Calculations on Zn2PdBa in R-3m, rhombohedral with HSE12s+SOC yield an average volume per atom of 25.0 Å^3/atom.
With r²SCAN, we obtain for GaPdYLa in Amm2, orthorhombic an average volume per atom of 25.2 Å^3/atom.
With r2SCAN+D3(BJ), we obtain for OsOCl2 in Immm, orthorhombic an average volume per atom of 18.4 Å^3/atom.
With HSE06, we obtain for Sn2SiGe2 in R3m, rhombohedral an average volume per atom of 26.9 Å^3/atom.
Calculations on Ga3RhZr3Ge2 in P-62m, hexagonal with PET-MAD-S 1.6 (machine-learned potential) yield an average volume per atom of 17.3 Å^3/atom.
With GFN1-xTB (tight binding), we obtain for In3GaN4 in Pmn2_1, orthorhombic an average volume per atom of 16.1 Å^3/atom.
With PBEsol, we obtain for L12 CrPd3 in Pm-3m an average volume per atom of 14.2 Å^3/atom.
With PBEsol, we obtain for Fe3Cd2Si in R-3m, rhombohedral an average volume per atom of 13.8 Å^3/atom.
Calculations on CuAg in R-3m, rhombohedral with PBEsol yield an average volume per atom of 14.2 Å^3/atom.
With r2SCAN+rVV10, we obtain for Al2Cu4TiSc in P4/mmm, tetragonal an average volume per atom of 13.8 Å^3/atom.
With PET-OMat-S (machine-learned potential), we obtain for AlGaSc2N4 in P2/m, monoclinic (-1% uniaxial strain along [100]) an average volume per atom of 10.3 Å^3/atom.
With MACE-MPA-0 (machine-learned potential), we obtain for CaZn2GaAl in F222 an average volume per atom of 19.3 Å^3/atom.